{"compound": "AlN(0001), with NH2 on three in four of the top Al atoms and NH3 on the rest, after adsorbing 2.0 HCl per nm²", "system": "removal of one surface atom as NH3(g), 1.00 nm² cell", "method": "HSE06//r2SCAN+rVV10", "remark": "not checked against measurements; a rebuilt layer, which a real surface needn't reach; an upper bound; the polar slab has an unscreened field", "energy of removal at the most favourable site found, using surface ligands where any are needed [eV]": 0.54}
{"compound": "initially bare wurtzite ZnO(101̄0) after replacing 3.0 O per nm² by 2 Br apiece", "system": "removal of one surface atom as ZnBr2(g), cell area 1.34 nm²", "method": "HSE06//r2SCAN+rVV10", "remark": "not checked against measurements; a rebuilt layer, which a real surface needn't reach; an upper bound", "energy of removal at the most favourable site found, using surface ligands where any are needed [eV]": 1.82}
{"compound": "GaN(101̄0) (one NH₂ per top Ga, one H per top N) after HCl adsorption of 2.0 nm⁻²", "system": "removal of one surface atom as NH3(g), cell area 0.99 nm²", "method": "r2SCAN+rVV10", "remark": "not checked against measurements; an upper bound", "energy of removal at the most favourable site found, using surface ligands where any are needed [eV]": 1.09}
{"compound": "fluorinated anatase TiO2(001), with 4.7 terminal F per nm², after adsorbing 4.7 HF per nm²", "system": "removal of one surface atom as TiF4(g), 1.28 nm² cell", "method": "r2SCAN+rVV10", "remark": "not checked against measurements; a rebuilt layer, which a real surface needn't reach; an upper bound", "energy of removal at the most favourable site found, using surface ligands where any are needed [eV]": 2.65}
{"compound": "hydrogen-terminated diamond(100) (2×1), a single H on every dimer atom, after 2.0 HF per nm² have adsorbed", "system": "removal of one surface atom as CF2(g), cell area 1.01 nm²", "method": "RPBE//r2SCAN+rVV10", "remark": "not checked against measurements; a rebuilt layer, which a real surface needn't reach; an upper bound", "energy of removal at the most favourable site found, using surface ligands where any are needed [eV]": 4.78}
{"compound": "Ge(111), with one H on each top Ge atom, after replacing 7.2 H per nm² by Br", "system": "removal of one surface atom as GeBr4(g), 1.25 nm² cell", "method": "rev-vdW-DF2//r2SCAN+rVV10", "remark": "not checked against measurements; an upper bound", "energy of removal at the most favourable site found, using surface ligands where any are needed [eV]": 3.98}
{"compound": "tetragonal SrTiO₃(001) with TiO₂ termination, initially bare, after uptake of 14.9 HF/nm²", "system": "removal of one surface atom as TiF4(g), cell area 1.21 nm²", "method": "rev-vdW-DF2//r2SCAN+rVV10", "remark": "not checked against measurements; a rebuilt layer, which a real surface needn't reach; an upper bound", "energy of removal at the most favourable site found, using surface ligands where any are needed [eV]": 2.92}
{"compound": "initially clean m-WO₃(001) with an adsorbed HF density of 2.8 × 10¹⁴ cm⁻²", "system": "removal of one surface atom as WO2F2(g), cell area 1.08 nm²", "method": "r2SCAN+rVV10", "remark": "not checked against measurements; an upper bound", "energy of removal at the most favourable site found, using surface ligands where any are needed [eV]": 4.35}